Crystal  System  Method  Remark  Result
Langmuir–Hinshelwood step Al(CH$_3$)(a) + H(a) → Al(a) + CH$_4$(a) on the (10$\bar{1}$1) face of Ru  -  RPBE//rev-vdW-DF2  this method puts whole depositions too far uphill  reaction energy (each species adsorbed separately) 0.58 eV
W(110) (clean surface)  reaction C7H5O* + H2 → benzaldehyde + H* at a full inhibitor layer of benzaldehyde (bound by benzaldehyde → C7H5O* + ½ H2; 2.0 per nm²), 1.48 nm² supercell, gas pressure 10 Pa  transition-state theory on rev-vdW-DF2//r2SCAN+rVV10  r2SCAN+rVV10 missed its lab check on layers' densities and losses; a lower path may exist; the loss may only thin the layer; with estimated vibrations  log10 of the net rate per site in s⁻¹, ignoring competing reactions (150 °C) -37.2; log10 of the net rate per site in s⁻¹, ignoring competing reactions (250 °C) -26.2; log10 of the net rate per site in s⁻¹, ignoring competing reactions (350 °C) -19.3; log10 of the net rate per site in s⁻¹, ignoring competing reactions (450 °C) -15.3
AbA-BcB-CbC-stacked MoS$_2$/WS$_2$/MoS$_2$ heterotrilayer (bottom layer first)  stacking notation starts at the bottom, capitals mark anions, common in-plane lattice imposed on the layers  r2SCAN+rVV10  not checked against measurements  lattice constant 3.172 Å; biaxial strain of the MoS2 layer 0.02 %; biaxial strain of the WS2 layer -0.04 %; interlayer binding energy (per interface) 22.03 meV/Å²; electrostatic potential step (vacuum above minus below) -54.0 mV; out-of-plane 2D polarization (positive upward) -0.478 pC/m
gas-phase reaction Si(iPr)4 → Si(iPr)3 + iPr  -  CCSD(T)//PBE0-D3(BJ)  -  bond dissociation enthalpy at 298 K 344.6 kJ/mol
the aqueous cleavage of the Si-O bond of Si(OH)3-OSiH3 (a cluster model of SiO2) by H2F3⁻  3 further explicit waters, etchant at 1 mol/L, associative path  PBE0-D3(BJ)/SMD//B3LYP-D4  this method missed its lab check  Gibbs energy of the reactant complex relative to the separated reactants (25 °C) 5.9 kJ/mol; Gibbs energy of the first transition state relative to the separated reactants (Si-F forms and H transfer, 25 °C) 54.1 kJ/mol; Gibbs energy of the first intermediate relative to the separated reactants (adduct, 25 °C) 27.3 kJ/mol; Gibbs energy of the second transition state relative to the separated reactants (H transfer, 25 °C) 32.5 kJ/mol; Gibbs energy of the second intermediate relative to the separated reactants (adduct, 25 °C) 30.4 kJ/mol; Gibbs energy of the third transition state relative to the separated reactants (H transfer, 25 °C) 41.6 kJ/mol
a 6-atom Mo cluster on bare rutile TiO2(110)  lowest form found, unreacted with the surface  rev-vdW-DF2  the same calculation in r2SCAN+rVV10 missed its lab check; depends on the slab's thickness  binding energy per atom against isolated adatoms (positive if bound) 1.86 eV; energy to detach one atom as an isolated adatom 1.94 eV; energy per atom relative to the bulk metal 1.86 eV; binding energy per atom against free atoms (positive if bound) 4.90 eV; energy to split into adsorbed clusters of 4 and 2 atoms 2.97 eV; energy to split into adsorbed clusters of 3 and 3 atoms 3.49 eV
low quartz (silica)  carbon-for-silicon substitution neighboring a phosphorus-for-silicon substitution, q = +1  DFT-r2SCAN  such values missed their lab check  initial-state Si 2p binding-energy shift from the perfect crystal (one atom 4.7 Å from the defect's centre) 0.87 eV; initial-state O 1s binding-energy shift from the perfect crystal (one atom 4.8 Å from the defect's centre) 0.76 eV
c-boron nitride  boron vacancy, charge 0, spin 3/2, about Td symmetry, nucleus: N with 4 B at 1.56 to 1.58 Å, 2.45 Å from the atom with the most spin, mean of 12 alike  DFT-HSE06  -  net p spin on the atom (in its PAW sphere) 0.029 electrons